{"formula": "InAlP2", "sg": "P-4m2", "case": "Nb on Al's site", "xc": "r2SCAN with HSE06 band edges", "remark": "less sure for a partly filled d or f shell", "transition level above valence band (+2/+1) [eV]": 0.34, "transition level below conduction band (+2/+1) [eV]": 1.93, "transition level above valence band (+1/0) [eV]": 0.88, "transition level below conduction band (+1/0) [eV]": 1.39, "transition level above valence band (0/-1) [eV]": 2.15, "transition level below conduction band (0/-1) [eV]": 0.12}
{"formula": "amorphous Al2O3 film with TiN(001) top and bottom electrodes and 5.2 × 10¹⁴ cm⁻² of extra oxygen", "case": "O atom (bonded to 4 Al at 1.84 to 2.18 Å; 2.9 Å from the defect's centre; 5.0 Å into the amorphous Al2O3 from the electrode's outer plane) at an O vacancy (2.1 Å into the amorphous Al2O3 from the electrode's outer plane) in a stack", "xc": "LAK ΔSCF on r2SCAN geometries", "remark": "atoms' shifts narrowly missed their lab check; one small model of the interface; the stack has a lower, rebuilt form", "core-level O 1s binding-energy shift (relative to the same atom without the defect) [eV]": 1.12}
{"formula": "anatase TiO2 (I41/amd) with Ce on 6.25% of the Ti sites (1.8×10²¹ cm⁻³)", "case": "periodic array of neutral dopants, at the undoped r2SCAN lattice, no spin-orbit coupling", "xc": "TASK on r2SCAN geometries", "remark": "the same calculation in HSE06 missed its lab check; other states lie between the host-like edges", "computed change in the band gap on doping (between the host-like band edges) [eV]": 0.062}
{"formula": "amorphous InGaZnO4 of low density (5.24 g/cm³)", "case": "O atom (neighbours Ga at 1.86 Å (which has 4 O), Ga at 1.86 Å (4 O), Ga at 1.88 Å (4 O)), defect-free, quenched sample 7, 1 eV broadening, energy scale calibrated to ZnO's measured peak", "xc": "r2SCAN with half a core hole", "remark": "such values missed their lab check; a learned potential made the glass", "onset of the O K-edge absorption (where the cross-section reaches 0.25 Mb) [eV]": 533.13, "centroid of the O K-edge absorption (over 528 to 548 eV) [eV]": 539.59, "peak energy of the O K-edge absorption (the only peak) [eV]": 537.9}
{"formula": "monoclinic hafnium dioxide", "case": "(Zr(Hf) + Zr(Hf)) complex, charge -1, spin 1/2, about C1 symmetry, nucleus: Hf with 7 O at 2.03 to 2.25 Å, 3.35 Å from the atom with the most spin", "xc": "PBEsol on HSE06 geometries", "remark": "hardly checked against measurements for such a metal; the isotropic part lacks core polarization", "isotropic ¹⁷⁷Hf hyperfine coupling a [MHz]": -4.29, "axial ¹⁷⁷Hf hyperfine coupling b (A∥ = a + 2b) [MHz]": 1.13}
{"formula": "TMS-functionalized α-cristobalite SiO2(101) with 2.4 O-TMS and 2.4 OH per nm²", "case": "C atom (in a molecule with no bond to the surface; bonded to 3 H and O; one of 3 alike) of intact adsorbed Si(nPr)(OMe)3, surface concentration Γ = 0.61 nm⁻²", "xc": "HSE06 ΔSCF on r2SCAN+rVV10 geometries", "remark": "not checked against measurements; one of several forms of this termination", "core-level C 1s binding-energy shift (relative to C bonded to 3 H and O in gaseous Si(nPr)(OMe)3, a mean over 3 such atoms) [eV]": -0.93}
{"formula": "Sn/Cu(100), single adatom at a close-packed step", "xc": "transition-state theory on r2SCAN+rVV10", "remark": "this method missed its lab check on barriers", "rate per path of hopping on the terrace (25 °C) [s⁻¹]": 15000, "rate per path of hopping on the terrace (100 °C) [s⁻¹]": 650000, "rate per path of hopping on the terrace (250 °C) [s⁻¹]": 4.9e+07, "rate per path of hopping on the terrace (400 °C) [s⁻¹]": 5.4e+08}
{"formula": "Mn diffusion along the coincidence-site-lattice interface between Cu(111) and Mo(110)", "case": "surface cell ratio 10:8, misorientation 5.3°, Mo strain ε1 = 0.3%, ε2 = -1.7%", "xc": "DFT (r2SCAN)", "remark": "this method missed its lab check; an idealized interface", "segregation energy from its most stable site in bulk Cu (negative if bound) [eV]": -0.14}